Computed values

B at the (11-24)[1-100] symmetric tilt grain boundary of hcp Ru, areal solute density 1/0.65 nm⁻² by PBEsol (remark: only its sign in r2SCAN was checked against measurements) → free-surface minus interface segregation energy per solute atom (Rice-Wang, negative = embrittling), with the most stable site on either fracture surface 0.48 eV
amorphous-phase Ga2O3, O atom (neighbours Ga at 1.82 Å (which has 5 O), Ga at 1.84 Å (4 O), Ga at 1.89 Å (4 O); 3.07 Å from the defect) at an O vacancy (charge +2; the missing O was bonded to 3 Ga; nearest metals Ga at 2.2 Å, Ga at 2.4 Å, Ga at 2.7 Å, Ga at 3.4 Å and Ga at 3.5 Å), 1 eV broadening applied, energy calibrant: measured ZnO peak by r2SCAN with a full core hole (remark: such values missed their lab check; a learned potential made the glass) → E_onset (O K-edge, σ = 0.25 Mb) 533.29 eV, O K-edge XAS centroid (528–548 eV) 538.93 eV, position of the 1st of 2 absorption peaks at the O K edge 535.2 eV, O K-edge XAS peak position (peak 2 of 2) 537.1 eV
gas-phase reaction Ni(triaz)2 → Ni(triaz) + triaz, triaz: 1,3-diisopropyltriazenido by ωB97M(2)//PBE0-D3(BJ) (remark: not checked against measurements; a ground state's spin is unsure) → ΔH_diss(298 K) of the bond 371.4 kJ mol⁻¹
a-InGaZnO4 at a low density of 5.53 g/cm³, In atom (bonded to 4 O; to 6 O without the defect; 2.31 Å from the defect) at an O vacancy holding one H (charge -1; as H on metal; the missing O was bonded to 3 In and 1 Ga; nearest metals Zn at 1.4 Å, In at 1.8 Å, In at 2.3 Å, Ga at 3.0 Å and Ga at 3.5 Å) by r2SCAN (remark: such values missed their lab check, which had only other elements; a learned potential made the glass; metals trap two of the electrons, and in HSE06 such forms are almost never as stable as charge +1; includes a lasting rearrangement of the glass) → C_Q (e²qQ/h) of ¹¹⁵In -175 MHz, quadrupolar asymmetry 0.45
lutetium-doped wurtzite AlN (8.33% of cation sites), (0001) film, εxx = εyy = -3%, single SQS cell (Al44Lu4N48) by r2SCAN+rVV10 (remark: not checked against measurements) → clamped static relative permittivity perpendicular to the c axis 7.84, c-axis static dielectric constant, strain-clamped 9.24
Si dangling bond (backed by two Si and one Ge) with P in place of the Si near the interface of HfO2/SiO2 on Si0.75Ge0.25(001) strained to Si, 0.5 Å inside Si0.75Ge0.25 from interface 1, the top Si0.75Ge0.25 (001) surface capped by SiO2 by HISS (remark: one site in one model; shallow levels aren't counted) → stable charge from the valence band maximum to the conduction band minimum of Si0.75Ge0.25 0.00 e
initially bare AlN(10-10), after adsorbing 9.7 HCl per nm², removal of one surface atom as AlCl3(g), 0.93 nm² cell by HSE06//r2SCAN+rVV10 (remark: not checked against measurements; a rebuilt layer, which a real surface needn't reach; an upper bound) → lowest-energy removal cost among the sites examined, any ligands taken off the surface 0.55 eV
overlayer of NH2 on Si-terminated TiSi(210) (b < c < a setting), supercell area of 0.97 nm² by rev-vdW-DF2 (remark: not checked against measurements; the surface itself rearranges; at best metastable in rev-vdW-DF2) → mean energy of formation per adsorbate from NH3(g) and H2(g) at 14.4 per nm² -0.11 eV
gas-phase reaction Al(OtBu)3 + H2S → Al(OtBu)2(SH) + tBuOH by CCSD(T)//PBE0-D3(BJ) (remark: not checked against measurements) → reaction enthalpy at 298 K 30.4 kJ mol⁻¹
amorphous 2:1:2 indium-gallium-zinc oxide, Zn atom (bonded to 4 O; to 5 O without the defect; 2.02 Å from the defect) at an O vacancy (charge +2; the missing O was bonded to 1 Ga and 3 Zn; nearest metals Ga at 1.8 Å, Zn at 2.0 Å, Zn at 2.2 Å, Zn at 2.7 Å and In at 3.6 Å) by r2SCAN (remark: such values missed their lab check; a learned potential made the glass) → C_Q (e²qQ/h) of ⁶⁷Zn 12.0 MHz, quadrupolar asymmetry 0.33
hydrolytic Si–O bond cleavage in the zirconium silicate cluster Si(OH)3-OZr(OH)3 with aqueous H3O⁺ as the acid, 3 extra explicit H2O, [etchant] = 1 M, associative pathway by ωB97M-V/SMD//B3LYP-D4 (remark: this method missed its lab check; in ωB97M-V/SMD it lies below a neighboring minimum, so is no barrier from that side; includes the metal's uptake of water; the metal may hold too few waters; forms with a further bridge, which can be much lower, were left out) → ΔG‡(TS2, H transfer) measured from the separated reactants at 25 °C 9.2 kJ mol⁻¹
scission of surface-bound CH3N(CH2)NH2 into surface-bound CH3NCH2 and NH2 on Mo(110) by harmonic transition-state theory on r2SCAN+rVV10//rev-vdW-DF2 (remark: the same calculation in rev-vdW-DF2 missed its lab check on barriers) → decadic logarithm of the forward rate coefficient in s⁻¹ at 200 °C 9.3, decadic logarithm of the forward rate coefficient in s⁻¹ at 300 °C 10.0, decadic logarithm of the forward rate coefficient in s⁻¹ at 400 °C 10.5, log10 of the backward rate constant in site⁻¹ s⁻¹ at 300 °C and unit coverages -12.6
amorphous Si3N4 with 4.3 NH2 and 4.3 NH per nm², Cl atom (bonded to Al; accepting 2 H bonds from N) of intact adsorbed AlMe2Cl, coverage 0.86 per nm² by r2SCAN+rVV10 (remark: one small patch, and a learned potential made the glass; the surface is metastable, as it has a lower form) → Cl–Al bond length 2.22 Å, closest H···acceptor contact distance in hydrogen bonds received from N–H groups 2.34 Å, Δz above the uppermost heavy atom of the adsorbate-free surface 0.8 Å
Si(100)-(2×1), with one Cl on each dimer atom, etch step (*Si)2(*SiCl)SiCl + Br2(g) → (*Si)2SiBrCl + *SiBrCl (Br2 breaking the Si-Si dimer bond), 1.18 nm² cell by HSE06-D3(BJ)//r2SCAN+rVV10 with a ωB97M-V cluster correction (remark: r2SCAN+rVV10 missed its lab check on barriers; a lower path may exist) → energy barrier from the adsorbed reactants to the transition state 0.92 eV, transition-state energy minus the sum of the isolated reactant energies 0.69 eV, Ea,overall (largest value of later-state energy minus earlier-state energy) 0.92 eV
clean (110) facet of W, reaction Hf(OiPr)4 → C12H27HfO4* + H* (by C-H scission; Hf(OiPr)4 = tetraisopropoxohafnium) at a full inhibitor layer of bis(dimethylamino)dimethylsilane (bound by SiMe2(NMe2)2 → SiC4H12N* + C2H6N*; 1.3 per nm²), 1.48 nm² slab cell, gas phase at 10 Pa by transition-state theory on rev-vdW-DF2//r2SCAN+rVV10 (remark: not checked against measurements; an unconfirmed saddle; the inhibitors move aside, over an unknown barrier; with estimated vibrations) → kB T² d ln k/dT for the reaction from the adsorbed state at 250 °C 1.27 eV, lg(k/s⁻¹) for the reaction starting from the adsorbed state, 250 °C -2.6, base-10 logarithm of the reverse rate coefficient in s⁻¹ at 250 °C 4.6, log10 of the reaction probability at 250 °C -15.7
monoclinic hafnium oxide, Mo_i defect, net spin moment: 1 μB for charge +3, 2 μB for charge +2, metastable defect configuration for charge +2 by DD-r2SCAN → offset ΔQ of the potential energy curve minima for charge states +3 and +2 4.97 amu^½ Å, largest shift in atomic position between the relaxed +3 and +2 charge states 0.33 Å
adsorbed HfCl3 on Hf/N-terminated HfN(100) by rev-vdW-DF2 → adsorption-induced change in zero-point energy 0.03 eV, Bader charge on the adsorbate (net) -0.63 e, Δφ on adsorption at 1.03 nm² per adsorbate 0.65 eV, highest unscaled harmonic adsorbate frequency ω_max 283 cm-1
C on S's site in free-standing monolayer GaS by HSE06 (remark: such sites, shapes and spins missed their lab check) → total spin magnetization for charge state 0 0.0 μ_B, distance from C to the nearest Ga atom, charge state q = 0 1.90 Å, Bader (QTAIM) charge of the C atom, q = 0 -1.51 e, total spin magnetization for charge state -1 1 μ_B, distance from C to the nearest Ga atom, charge state q = -1 1.95 Å, Bader (QTAIM) charge of the C atom, q = -1 -1.25 e
reaction [Cu(HO2)(H2O)4]⁺(aq) ⇌ [Cu(HO2)(OH)(H2O)3](aq) + H⁺(aq), ligand, in any protonation state: peroxide by ωB97M-V/C-PCM//B3LYP-D4 with no outer waters and a literature proton hydration energy (remark: the same calculation in ωB97M-V/SMD missed its lab check) → acidity constant pK_a at 25 °C 6.8
atomic F adsorbed on Rh(111) by r2SCAN+rVV10//rev-vdW-DF2 (remark: the same calculation in rev-vdW-DF2 missed its lab check on binding energies; the slab's lower magnetic state isn't used) → harmonic Gibbs free energy of adsorption at 10 Pa and 200 °C -2.77 eV, harmonic Gibbs free energy of adsorption at 10 Pa and 300 °C -2.57 eV, harmonic Gibbs free energy of adsorption at 10 Pa and 400 °C -2.37 eV
L1_2 Al3Sc(111) homojunction at an interfacial F coverage of 11.5 atoms nm⁻², layers from bottom to top, close-packed rows in parallel, the two leads related by a twin by RPBE (remark: the same calculation in r2SCAN missed its lab check; an idealized interface; the parted faces rebuild; a lower structure may exist) → W_sep at the weakest cut 0.48 J m-2
AlSb (aluminum antimonide) in F-43m, no. 216, 1/2[1-10](111) slip, on the shuffle plane, slip plane compressed equibiaxially by 2% by r2SCAN (remark: not checked against measurements) → unstable stacking energy, atoms relaxed only perpendicular to the fault plane 957 mJ/m², normalized displacement at the GSFE curve maximum, with atoms relaxed only normal to the fault plane 0.5, τ_max (relaxed only along the normal) 7.64 GPa
gas-phase dissociative ionization e⁻ + Sb(vinyl)2 → Sb(vinyl) + C2H3⁺ + 2 e⁻ by PBE0-D3(BJ)//ωB97X-D3(BJ) (remark: not checked against measurements) → 0 K thermochemical limit for the reaction 11.40 eV
gas-phase reaction Al(CH3O)Cl2 → AlCl2 + CH3O by rev-vdW-DF2//PBE0-D3(BJ) (remark: not checked against measurements) → reaction enthalpy at 298 K 437.8 kJ mol⁻¹
gaseous SiClI2, name: chlorodiiodosilyl radical by binary-encounter-Bethe (BEB) theory on Hartree-Fock orbitals with an ωB97M-V threshold (remark: not checked against measurements) → Maxwellian EII rate coefficient at kT_e = 2 eV 7.4e-16 m³/s, Maxwellian EII rate coefficient at kT_e = 3 eV 5.3e-15 m³/s, Maxwellian EII rate coefficient at kT_e = 5 eV 3e-14 m³/s, Maxwellian EII rate coefficient at kT_e = 10 eV 1.4e-13 m³/s
amorphous SiO2 surface bearing 4.1 OH groups per nm², reaction [C4H7O2]* + Ru(tmm)(CO)3 → [C4H7O2]Ru(tmm)(CO)2* + CO (Ru(tmm)(CO)3 = tricarbonyl(trimethylenemethane)ruthenium) at a full inhibitor layer of butanoic acid (bound by nPrCOOH + OH* → C4H7O2* + H2O; 3.4 per nm²), 1.45 nm² slab cell, gas phase at 10 Pa by transition-state theory on HSE06-D3(BJ)//r2SCAN+rVV10 (remark: not checked against measurements; an unconfirmed saddle; one patch of a glass that a learned potential made; the slab has a lower form; with estimated vibrations) → log10 of the net rate per site in s⁻¹ at 150 °C, for this reaction in the absence of competing ones -17.8, log10 of the net rate per site in s⁻¹ at 250 °C, for this reaction in the absence of competing ones -14.7, log10 of the net rate per site in s⁻¹ at 350 °C, for this reaction in the absence of competing ones -12.6
polar orthorhombic (Pca21) Hf0.5Zr0.5O2 with uncompensated vacancies on 1.56% of the O sites, (001) film at -2% biaxial strain, one quasi-random Hf16Zr16O63 cell, uniform polarization reversal with oxygen crossing the cation planes, through Pbcm by PBEsol (remark: the same calculation in r2SCAN+rVV10 missed its lab check; real films switch at far lower fields) → forward-switching intrinsic Ec, from the steepest gradient of the energy–polarization path 19.1 MV/cm, intrinsic coercive field from max. dE/dP along the path, backward switching 19.2 MV/cm
gaseous RuCl2(CO)3, 10 Pa in N2 carrier gas at 100 Pa by r2SCAN-D4//PBE0-D3(BJ) (remark: not checked against measurements) → base-10 logarithm of the equilibrium fraction of formula units that are monomeric at 100 °C -6.0, base-10 logarithm of the equilibrium fraction of formula units that are monomeric at 200 °C -3.1, base-10 logarithm of the equilibrium fraction of formula units that are monomeric at 300 °C -1.3, base-10 logarithm of the equilibrium fraction of formula units that are monomeric at 400 °C -0.1
a single Co adatom on Co(0001) with Ag in a quarter of its top layer by RPBE (remark: the added element's arrangement is assumed) → nearest-neighbour distance to Co at the preferred adsorption site 2.31 Å, perpendicular height over the clean surface's highest atom, in the most favorable site 0.94 Å, net Bader charge at the lowest-energy adsorption site 0.04 e, size of the adatom's Hirshfeld spin moment at its lowest-energy binding site 2.12 μ_B
gaseous GeH3(SiMe3), name: (trimethylsilyl)germane by ωB97M-V without VV10//ωB97X-D3(BJ) → electric dipole moment 1.53 D
adsorbed CH3NH2 on Co/Si-terminated CoSi2(110) by rev-vdW-DF2 (remark: this method missed its lab check on binding energies) → harmonic Gibbs free energy of adsorption at 10 Pa and 200 °C 0.07 eV, harmonic Gibbs free energy of adsorption at 10 Pa and 300 °C 0.32 eV, harmonic Gibbs free energy of adsorption at 10 Pa and 400 °C 0.56 eV
5-coordinated surface site of GaF3 (01-12), reaction Ga(hfac)* + 2 F* → Ga vacancy + GaF2(hfac)(g) at a top Ga atom (originally bonded to 5 F), 2.01 nm² supercell by HSE06-D3(BJ)//r2SCAN+rVV10 (remark: not checked against measurements) → desorption energy (E_des) of the etch product 4.11 eV